Calculated properties

Compound, Space group, System, Method, Result, experimental value
TaW3Si8, P4/mmm, -, RPBE, H adsorption energy (RPBE) -0.30 eV; energy of adsorption of OH (GGA-RPBE) -1.29 eV; RPBE adsorption energy difference ΔE_H − ΔE_OH 0.98 eV, -
Na2TiN2, C2/c, -, r2SCAN, volume 14.6 Å3/atom, -
Zn2GeO4, P4122, -, r2SCAN, magnetic moment 0.00 Bohr magnetons per atom, -
NiIr2Sn3, Cmmm, -, r2SCAN, volume 19.0 Å3/atom, -
TcSi(2 1 1) surface, Pm-3m, -, r2SCAN, surface energy γ 2.18 J m-2, -
ScHf6Zr3N12(3 1 0) surface, P2/m, slab: large, "learned potential, on a structure that it relaxed and DFT didn't", "S adsorption energy from a machine-learned potential (geometry optimized with that potential, not DFT) -1.66 eV", -
BiAl(BO3)2, R-3c, -, r2SCAN, density 5.75 g/cm³; formation energy ΔEcp relative to the most competing phases 10 meV/atom; E_coh per atom 5.98 eV atom⁻¹, -
rock-salt BaTe, Fm-3m, -, HSE06, theoretical lowest direct bandgap 2.74 eV; density 5.03 g/cm³, density 5.13 g/cm³ (298 K)